DFT results

We ran r2SCAN+rVV10 on a free-standing slab model of the (011) surface of polar orthorhombic Pmn2_1 HfO2 containing 5 cation layers (O exchanged for NH on both surfaces at 2 per 43 Å² each, indexed to lattice parameters 3.4, 5.1 and 3.8 Å) (remark: not checked against measurements; it may have no barrier to the lower form; only metastable) and found that its average M–N_3c bond length on the negative polar face is 2.11 Å, its ⟨q_Bader⟩ of N bound to 3 cations at the P− face is -1.68 e, its mean bond distance to the cations for 2-coordinate NH2 on the negatively polarised face is 2.26 Å, its mean q_Bader of NH2 bound to 2 cations (P− surface) is -0.61 e, its average M–O_2c bond length on the negative polar face is 1.96 Å and its ⟨q_Bader⟩ of O bound to 2 cations at the P− face is -1.24 e.
We ran DD-PBE0 on HSE06 geometries on a gold–bismuth defect pair (Au(Si)–Bi(Si)) in silicon-I (charge -1, spin 1/2, about C1 symmetry, nucleus: Si with 3 Si at 2.32 to 2.36 Å and 1 Au at 2.37 Å, 3.91 Å from the atom with the most spin) (remark: the isotropic part lacks core polarization) and found that its ²⁹Si isotropic hyperfine coupling constant is -69.0 MHz and its axial spin-dipolar term b of the ²⁹Si A-tensor (A∥ = a_iso + 2b) is -19.1 MHz.
We ran r2SCAN with semicore states on an O atom (bonded to 3 In and 1 Ga at 1.83 to 2.26 Å) (the lower in coupling of 2 such) in amorphous oxide of In and Ga in the atomic ratio 2:1 (melt-quench model no. 3, without defects) (remark: such values missed their lab check; a learned potential made the glass) and found that its C_Q (e²qQ/h) of ¹⁷O is -3.37 MHz.
We ran r2SCAN + Kubo-Greenwood on PBEsol geometries on Mo48Si12N40 in amorphous form (melt-quenched, frozen ions) (remark: this method missed its lab check on glasses; quenched so fast that a real film may be bonded otherwise; a learned potential made the glass) and found that its electrical resistivity in the T → 0 limit is 245 μΩ-cm.